RbSnBr₃ [Pm-3m, no. 221] by DFT-LDA -> Voigt–Reuss–Hill shear modulus 9.45 GPa, E_Hill 25.09 GPa, second-order elastic constant C11 59.30 GPa, second-order elastic constant C12 6.68 GPa, second-order elastic constant C44 3.96 GPa
Cd₄S₂SeTe [Cm, no. 8] by SevenNet-0 (machine-learned potential) -> Voigt–Reuss–Hill shear modulus 12.05 GPa, E_Hill 33.03 GPa
Tl2PbSe3 [C2/m] by PET-OMAD-S (machine-learned potential) -> Voigt–Reuss–Hill shear modulus 10.30 GPa, E_Hill 28.75 GPa
InGaSe₃ [P6₃/mmc, no. 194] by PET-MAD-S 1.6 (machine-learned potential) -> Voigt–Reuss–Hill shear modulus 17.95 GPa, E_Hill 49.15 GPa, second-order elastic constant C11 85.30 GPa, second-order elastic constant C12 70.05 GPa, second-order elastic constant C13 36.18 GPa, second-order elastic constant C33 108.8 GPa
cubic CdS [F-43m, no. 216] by r²SCAN+D4 -> Voigt–Reuss–Hill shear modulus 16.65 GPa, E_Hill 45.86 GPa, second-order elastic constant C11 74.18 GPa, second-order elastic constant C12 56.51 GPa, second-order elastic constant C44 25.40 GPa; vs lab value: CdS (P63mc): shear modulus = 15 GPa, Young's modulus = 45 GPa
B1 YSe by PET-OMat-S (machine-learned potential) -> Voigt–Reuss–Hill shear modulus 17.05 GPa, E_Hill 47.52 GPa, second-order elastic constant C11 179.3 GPa, second-order elastic constant C12 22.34 GPa, second-order elastic constant C44 1.20 GPa
YAlSi₂O₇ [C2/m, no. 12] by MACE-MPA-0 (machine-learned potential) -> Voigt–Reuss–Hill shear modulus 47.99 GPa, E_Hill 129.1 GPa
Ca₂FeH₆ [Fm-3m, no. 225], keeping the Ca₂OsH₆ lattice by MACE-MPA-0 (machine-learned potential) -> Voigt–Reuss–Hill shear modulus 30.97 GPa, E_Hill 71.93 GPa, second-order elastic constant C11 90.35 GPa, second-order elastic constant C12 7.95 GPa, second-order elastic constant C44 25.54 GPa, VRH Poisson's ratio 0.162
wurtzite BN by PET-OMAD-S (machine-learned potential) -> Voigt–Reuss–Hill shear modulus 360.6 GPa, E_Hill 813.9 GPa, second-order elastic constant C11 881.5 GPa, second-order elastic constant C12 163.5 GPa, second-order elastic constant C13 47.19 GPa, second-order elastic constant C33 1008 GPa; vs lab value: BN (cubic, F-43m): shear modulus = 405 GPa (polycrystal, 298 K); BN (hexagonal, P63/mmc): Young's modulus = 84 GPa (ceramic, hot-pressed, parallel direction)
W₃VSi₅ [Imm2, no. 44] by SevenNet-0 (machine-learned potential) -> Voigt–Reuss–Hill shear modulus 43.02 GPa, E_Hill 120.4 GPa
ordered CrSe₀.₅Te₀.₅ [P-3m1, no. 164] by PET-OMat-S (machine-learned potential) -> Voigt–Reuss–Hill shear modulus 20.10 GPa, E_Hill 54.09 GPa, second-order elastic constant C11 89.22 GPa, second-order elastic constant C12 51.93 GPa, second-order elastic constant C13 40.14 GPa, second-order elastic constant C33 84.60 GPa
ScInAl₂N₄ [I-4, no. 82] by GGA-PBEsol -> Voigt–Reuss–Hill shear modulus 70.67 GPa, E_Hill 186.1 GPa, second-order elastic constant C11 232.2 GPa, second-order elastic constant C12 140.2 GPa, second-order elastic constant C13 143.9 GPa
Rb2AgInBr6 [Fm-3m] by PET-OMAD-S (machine-learned potential) -> Voigt–Reuss–Hill shear modulus 10.44 GPa, E_Hill 27.78 GPa, second-order elastic constant C11 47.68 GPa, second-order elastic constant C12 17.14 GPa, second-order elastic constant C44 8.06 GPa, VRH Poisson's ratio 0.331
YInN2 [C2/m] by SevenNet-0 (machine-learned potential) -> Voigt–Reuss–Hill shear modulus 72.12 GPa, E_Hill 186.4 GPa, VRH Poisson's ratio 0.292, polycrystalline P-wave velocity 5.978 km/s, aggregate shear-wave velocity VS 3.239 km/s, Debye temperature from elastic constants 446.5 K
Ti₂MnFe [P4/mmm, no. 123] by PET-OMat-S (machine-learned potential) -> Voigt–Reuss–Hill shear modulus 74.16 GPa, E_Hill 194.7 GPa, second-order elastic constant C11 315.8 GPa, second-order elastic constant C12 105.3 GPa, second-order elastic constant C13 100.5 GPa, second-order elastic constant C33 317.2 GPa
CdI₂ [R-3m, no. 166] by rev-vdW-DF2 -> Voigt–Reuss–Hill shear modulus 8.66 GPa, E_Hill 22.17 GPa, second-order elastic constant C11 41.10 GPa, second-order elastic constant C12 14.51 GPa, second-order elastic constant C13 7.78 GPa; vs lab value: CdI2 (CdI2 type, P-3m1): shear modulus = 8.51 GPa (298 K, Hill average of single-crystal elastic constants, Brillouin scattering)
InGa₂YN₄ [P3m1, no. 156] by PET-MAD-S 1.6 (machine-learned potential) -> Voigt–Reuss–Hill shear modulus 37.09 GPa, E_Hill 102.4 GPa, second-order elastic constant C11 228.8 GPa, second-order elastic constant C12 93.10 GPa, second-order elastic constant C13 94.60 GPa, second-order elastic constant C33 269.8 GPa
ScTaO₄ [P-1, no. 2] by GGA-PBEsol -> Voigt–Reuss–Hill shear modulus 96.67 GPa, E_Hill 247.6 GPa, VRH Poisson's ratio 0.280, polycrystalline P-wave velocity 6.535 km/s, aggregate shear-wave velocity VS 3.611 km/s
HgZnS2 [P3m1] by PET-OMat-S (machine-learned potential) -> Voigt–Reuss–Hill shear modulus 22.48 GPa, E_Hill 59.61 GPa, second-order elastic constant C11 82.75 GPa, second-order elastic constant C12 41.91 GPa, second-order elastic constant C13 38.94 GPa, second-order elastic constant C33 111.6 GPa
SiSb [Fm-3m, no. 225] by PET-OMat-S (machine-learned potential) -> Voigt–Reuss–Hill shear modulus 26.02 GPa, E_Hill 69.33 GPa, VRH Poisson's ratio 0.332, polycrystalline P-wave velocity 4.317 km/s, aggregate shear-wave velocity VS 2.164 km/s, Debye temperature from elastic constants 256.4 K
wurtzite AlSb [P63mc] by WC -> Voigt–Reuss–Hill shear modulus 28.76 GPa, E_Hill 73.42 GPa, second-order elastic constant C11 96.97 GPa, second-order elastic constant C12 37.57 GPa, second-order elastic constant C13 27.76 GPa; vs lab value: AlSb (F-43m): Young's modulus = 83 GPa (polycrystal, 298 K); AlSb (zincblende, F-43m): shear modulus = 31.1 GPa (isotropic polycrystal average)
K2TaBiO6 [Fm-3m] by MACE-MPA-0 (machine-learned potential) -> Voigt–Reuss–Hill shear modulus 86.14 GPa, E_Hill 208.8 GPa, second-order elastic constant C11 269.2 GPa, second-order elastic constant C12 46.64 GPa, second-order elastic constant C44 72.52 GPa, VRH Poisson's ratio 0.212
GaSc5N6 [P-6m2] by PET-OMat-S+D3(BJ) (machine-learned potential) -> Voigt–Reuss–Hill shear modulus 70.12 GPa, E_Hill 184.3 GPa, VRH Poisson's ratio 0.314, polycrystalline P-wave velocity 7.997 km/s, aggregate shear-wave velocity VS 4.165 km/s, Debye temperature from elastic constants 590.7 K
CdHgSeTe [P3m1] by Stillinger-Weber (force field) -> Voigt–Reuss–Hill shear modulus 19.50 GPa, E_Hill 51.35 GPa, second-order elastic constant C11 74.45 GPa, second-order elastic constant C12 35.41 GPa, second-order elastic constant C13 30.76 GPa, second-order elastic constant C33 77.16 GPa